Simulation summary

Crystal & Symmetry & System & Theory & Remark & Result \\
\hline
Al1 O6 Sb1 Sn1 & P-31c & O monovacancy, under the most favorable growth conditions for the defect & r²SCAN with HSE06 band edges & further charges may be stable & charge-state +2 formation energy (EF at the VB maximum) -2.34 eV; charge-state +1 formation energy (EF at the VB maximum) -0.11 eV; charge-state 0 formation energy (EF at the VB maximum) 2.26 eV \\
Ba1 Sc2 Te4 & Pnma & N substitutional on Te, 4c site at fractional coordinates (0.09, 0.25, 0.57), growth optimized for forming this defect & r²SCAN+rVV10 with HSE06 band edges & - & charge-state 0 formation energy (EF at the VB maximum) 2.13 eV; charge-state -1 formation energy (EF at the VB maximum) 2.15 eV \\
β-Mg2P2O7 & - & interstitial Li atom, under the most favorable growth conditions for the defect & r²SCAN with HSE06 band edges & further charges may be stable & charge-state +1 formation energy (EF at the VB maximum) -2.13 eV \\
Hf3 O8 Si1 & I-42m & Al substitutional on Si, under the most favorable growth conditions for the defect & r²SCAN with HSE06 band edges & - & charge-state +1 formation energy (EF at the VB maximum) 0.83 eV; charge-state -1 formation energy (EF at the VB maximum) 2.27 eV \\
Cu1 Lu1 S3 Sr1 & Cmcm & Mg substitutional on Cu, under the most favorable growth conditions for the defect & r²SCAN with HSE06 band edges & - & charge-state +1 formation energy (EF at the VB maximum) -0.24 eV; charge-state 0 formation energy (EF at the VB maximum) 1.99 eV \\
GeSb4S7 & P21/m & Ni on Ge's site, in the growth that favours it most & r²SCAN+rVV10 with HSE06 band edges & further charges may be stable & charge-state +2 formation energy (EF at the VB maximum) 0.91 eV; charge-state +1 formation energy (EF at the VB maximum) 0.90 eV; charge-state 0 formation energy (EF at the VB maximum) 0.91 eV; charge-state -1 formation energy (EF at the VB maximum) 1.93 eV; charge-state -2 formation energy (EF at the VB maximum) 3.13 eV \\
Cl2 Hg3 Se2 & I2_13 & Cl monovacancy, under the most favorable growth conditions for the defect & r²SCAN+rVV10 with HSE06 band edges & - & charge-state +1 formation energy (EF at the VB maximum) -1.33 eV; charge-state -1 formation energy (EF at the VB maximum) 2.99 eV \\
zircon-type TbPO4 & - & Zr substitutional on Tb, under the most favorable growth conditions for the defect & r²SCAN with HSE06 band edges & - & charge-state +1 formation energy (EF at the VB maximum) -3.57 eV; charge-state 0 formation energy (EF at the VB maximum) 1.56 eV; charge-state -1 formation energy (EF at the VB maximum) 8.67 eV \\
Na2 O7 Sb4 & C2/c & Mg substitutional on Na, under the most favorable growth conditions for the defect & r²SCAN with HSE06 band edges & - & charge-state +1 formation energy (EF at the VB maximum) -1.07 eV; charge-state 0 formation energy (EF at the VB maximum) 1.78 eV; charge-state -1 formation energy (EF at the VB maximum) 5.36 eV \\
Ca1 O4 Sr3 & Cmmm & F substitutional on O, 4i site at (0, 0.26, 0), under the growth conditions most favorable for the defect & r²SCAN with HSE06 band edges & - & charge-state +1 formation energy (EF at the VB maximum) -3.56 eV; charge-state 0 formation energy (EF at the VB maximum) 1.23 eV \\
Ba1 Mo3 O10 & P2_1/c & C substitutional on O, 4e position (0.37, 0.12, 0.11), grown under conditions most conducive to this defect & r²SCAN with HSE06 band edges & - & charge-state +4 formation energy (EF at the VB maximum) -5.09 eV; charge-state +3 formation energy (EF at the VB maximum) -2.21 eV; charge-state +1 formation energy (EF at the VB maximum) 4.07 eV; charge-state 0 formation energy (EF at the VB maximum) 7.09 eV; charge-state -1 formation energy (EF at the VB maximum) 10.38 eV; charge-state -2 formation energy (EF at the VB maximum) 13.18 eV \\
Mg4 S1 Se2 Te1 & P-4m2 & Al substitutional on Mg, 2g site at (0, 0.5, 0.15), under growth conditions most favorable to the defect & r²SCAN+rVV10 with HSE06 band edges & further charges may be stable & charge-state +1 formation energy (EF at the VB maximum) -1.39 eV; charge-state -1 formation energy (EF at the VB maximum) 4.04 eV \\
Ca1 O1 S1 Zn1 & P6_3mc & La substitutional on Ca, under the most favorable growth conditions for the defect & r²SCAN with HSE06 band edges & further charges may be stable & charge-state +1 formation energy (EF at the VB maximum) -2.03 eV; charge-state -1 formation energy (EF at the VB maximum) 5.85 eV \\
Cu2 Ge1 S2 Se2 Zn1 & Pmn2_1 & Li substitutional on Zn, under the most favorable growth conditions for the defect & r²SCAN with HSE06 band edges & - & charge-state 0 formation energy (EF at the VB maximum) 0.71 eV; charge-state -1 formation energy (EF at the VB maximum) 0.77 eV \\
ZnAs2O4 & P21/c & Zn on As's site, site 4e at 0.01 0.73 0.09, in the growth that favours it most & r²SCAN+rVV10 with HSE06 band edges & further charges may be stable & charge-state 0 formation energy (EF at the VB maximum) 2.58 eV; charge-state -1 formation energy (EF at the VB maximum) 4.00 eV \\
Ag2MgSiSe3S & Cm & N on S's site, in the growth that favours it most & r²SCAN with HSE06 band edges & further charges may be stable & charge-state +1 formation energy (EF at the VB maximum) 3.25 eV; charge-state 0 formation energy (EF at the VB maximum) 2.97 eV; charge-state -1 formation energy (EF at the VB maximum) 3.15 eV \\